DFT results

With r²SCAN, we obtain for lithium tetrathiophosphate (Pna2₁, No. 33) a calculated density of 1.84 g/cm^3, a formation energy ΔEcp relative to the most competing phases of 6 meV atom⁻¹ and an atomization energy per atom of 3.57 eV atom⁻¹.
With PBEsol, we obtain for BaPd₂H₄ (I4/mmm, No. 139) a calculated density of 7.41 g/cm^3 and a N(EF) of 0.19 per eV per atom.
Calculations on KCu₂As₂ (I4/mmm, No. 139) with rev-vdW-DF2 yield a calculated density of 5.54 g/cm^3 and a N(EF) of 0.30 per eV per atom.
Calculations on Ca₂GaN (Cmcm, No. 63) with r²SCAN+rVV10 yield a calculated density of 3.39 g/cm^3, a formation energy ΔEcp relative to the most competing phases of 57 meV atom⁻¹, an atomization energy per atom of 3.86 eV atom⁻¹ and a N(EF) of 0.31 per eV per atom.
Calculations on TaIr (P4/mmm, No. 123) with r²SCAN yield a calculated density of 19.58 g/cm^3, a formation energy ΔEcp relative to the most competing phases of -3 meV atom⁻¹, an atomization energy per atom of 8.19 eV atom⁻¹ and a N(EF) of 0.68 per eV per atom.
Calculations on Zr₂CuSb₃ (P4̄m2, No. 115) with r²SCAN+rVV10 yield a calculated density of 7.72 g/cm^3, a formation energy ΔEcp relative to the most competing phases of 69 meV atom⁻¹, an atomization energy per atom of 4.63 eV atom⁻¹ and a N(EF) of 0.46 per eV per atom.
Calculations on Sn₂Sb₂Se₅ (P3̄m1, No. 164) with r²SCAN+rVV10 yield a calculated density of 5.98 g/cm^3, a formation energy ΔEcp relative to the most competing phases of 30 meV atom⁻¹ and an atomization energy per atom of 3.24 eV atom⁻¹.
With r²SCAN, we obtain for Y₄AsSe₃ (I4/mmm, No. 139) a calculated density of 5.75 g/cm^3, a formation energy ΔEcp relative to the most competing phases of 2 meV atom⁻¹, an atomization energy per atom of 5.37 eV atom⁻¹ and a N(EF) of 0.41 per eV per atom.
Calculations on LiTiPt₂ (I4/mmm, No. 139) with r²SCAN yield a calculated density of 13.03 g/cm^3, a formation energy ΔEcp relative to the most competing phases of -40 meV atom⁻¹, an atomization energy per atom of 5.33 eV atom⁻¹ and a N(EF) of 0.35 per eV per atom.
With r²SCAN+rVV10, we obtain for Cs₃SiS₃ (C2/m, No. 12) a calculated density of 3.68 g/cm^3, a formation energy ΔEcp relative to the most competing phases of -5 meV atom⁻¹ and an atomization energy per atom of 3.71 eV atom⁻¹.
With r²SCAN, we obtain for BaIrIn5 (P4/mmm) a calculated density of 8.27 g/cm^3, a formation energy ΔEcp relative to the most competing phases of 93 meV atom⁻¹, an atomization energy per atom of 3.39 eV atom⁻¹ and a N(EF) of 0.32 per eV per atom.
With r²SCAN+U, we obtain for O1-NiO2 (P-3m1) a calculated density of 4.89 g/cm^3.